Computed values

r2SCAN meta-GGA predicts that tetragonal AgZn2InTe4 (space group #121) has an electronic permittivity by r2SCAN of 8.73. r2SCAN meta-GGA gives the (210) surface of SmIrSb (space group Pnma) a work function of 3.63 eV. r2SCAN meta-GGA gives tetragonal HoTi2Ga4 (space group #139) a volume of 17.5 Å³ per atom. r2SCAN meta-GGA gives the (112) surface of tetragonal CaIr2GaSi (space group #129) a surface energy of 1.50 J/m². r2SCAN meta-GGA predicts that orthorhombic K2Ag2In (space group #71) has a shear modulus of 10 GPa and a Young's modulus of 25 GPa. Boltzmann transport with scattering in proportion to the density of states (r2SCAN's bands fitted to HSE06's, with spin-orbit coupling) predicts that chalcopyrite MgSnP2 (temperature: 300, bands: hse06, doping: 18) has a Seebeck coefficient with 10¹⁸ electrons per cm³ at 300 K, with scattering in proportion to the density of states of -213 μV/K and a Seebeck coefficient with 10¹⁸ holes per cm³ at 300 K, with scattering in proportion to the density of states of 354 μV/K. DFT (PBEsol) predicts that hexagonal Li5Ni3N3 (space group #189) has a phonon-limited resistivity at 300 K along the best direction of 1.14 μΩ cm, a ratio of the highest to the lowest resistivity by direction of 48.79, a phonon-limited resistivity at 77 K by Ziman's formula of 0.34 μΩ cm, a rise of the phonon-limited resistivity with temperature at 300 K of 0.438 % per K, a Drude lifetime of the electrons at 300 K of 59.1 fs and a plasma energy in PBEsol of 5.01 eV. r2SCAN meta-GGA gives orthorhombic MnRhSi (space group #62) a computed band gap of 0.00 eV.